According to G₀W₀@r²SCAN (with r²SCAN's spin-orbit coupling added), In₂TeSe₂ in I4₁md, No. 109 has a smallest direct bandgap in single-shot GW (G₀W₀) with spin–orbit effects of 2.49 eV and a calculated energy of the minimum direct gap above Eg in G₀W₀ with SO coupling of 0.00 eV. According to G₀W₀@r²SCAN (with r²SCAN's spin-orbit coupling added), BiAlO₃ in P2₁2₁2₁, No. 19 has a smallest direct bandgap in single-shot GW (G₀W₀) with spin–orbit effects of 4.51 eV and a calculated energy of the minimum direct gap above Eg in G₀W₀ with SO coupling of 0.08 eV. According to G₀W₀@r²SCAN (with r²SCAN's spin-orbit coupling added), LaInTe₂ in I4₁/amd, No. 141 has a smallest direct bandgap in single-shot GW (G₀W₀) with spin–orbit effects of 1.38 eV and a calculated energy of the minimum direct gap above Eg in G₀W₀ with SO coupling of 0.79 eV. At the G₀W₀@r²SCAN (with r²SCAN's spin-orbit coupling added) level, half-Heusler LiMgSb in F4̄3m, No. 216 shows a smallest direct bandgap in single-shot GW (G₀W₀) with spin–orbit effects of 2.75 eV and a calculated energy of the minimum direct gap above Eg in G₀W₀ with SO coupling of 0.84 eV. According to G₀W₀@r²SCAN (with r²SCAN's spin-orbit coupling added), Zn₂SnTe₄ in Pmn2₁, No. 31 has a smallest direct bandgap in single-shot GW (G₀W₀) with spin–orbit effects of 1.33 eV and a calculated energy of the minimum direct gap above Eg in G₀W₀ with SO coupling of 0.24 eV. According to G₀W₀@r²SCAN (with r²SCAN's spin-orbit coupling added), OsSbTe in P2₁/c, No. 14 has a smallest direct bandgap in single-shot GW (G₀W₀) with spin–orbit effects of 1.40 eV and a calculated energy of the minimum direct gap above Eg in G₀W₀ with SO coupling of 0.24 eV. At the G₀W₀@r²SCAN (with r²SCAN's spin-orbit coupling added) level, Bi2ZnTiO6 in P1 shows a smallest direct bandgap in single-shot GW (G₀W₀) with spin–orbit effects of 4.44 eV and a calculated energy of the minimum direct gap above Eg in G₀W₀ with SO coupling of 0.19 eV. At the G₀W₀@r²SCAN (with r²SCAN's spin-orbit coupling added) level, ε-indium(II) selenide in P6̄m2, No. 187 shows a smallest direct bandgap in single-shot GW (G₀W₀) with spin–orbit effects of 1.39 eV and a calculated energy of the minimum direct gap above Eg in G₀W₀ with SO coupling of 0.00 eV. At the G₀W₀@r²SCAN level, SiBOF5 in P21/m shows a smallest direct bandgap in single-shot GW (G₀W₀) with spin–orbit effects of 12.72 eV and a calculated energy of the minimum direct gap above Eg in G₀W₀ with SO coupling of 0.07 eV. At the G₀W₀@r²SCAN (with r²SCAN's spin-orbit coupling added) level, BiO2 in C2/c shows a smallest direct bandgap in single-shot GW (G₀W₀) with spin–orbit effects of 2.60 eV and a calculated energy of the minimum direct gap above Eg in G₀W₀ with SO coupling of 0.09 eV. At the G₀W₀@r²SCAN (with r²SCAN's spin-orbit coupling added) level, Rb3SbTe4 in R3c shows a smallest direct bandgap in single-shot GW (G₀W₀) with spin–orbit effects of 1.78 eV and a calculated energy of the minimum direct gap above Eg in G₀W₀ with SO coupling of 0.00 eV. According to G₀W₀@r²SCAN (with r²SCAN's spin-orbit coupling added), OsSbSe in Pbca has a smallest direct bandgap in single-shot GW (G₀W₀) with spin–orbit effects of 1.15 eV and a calculated energy of the minimum direct gap above Eg in G₀W₀ with SO coupling of 0.00 eV.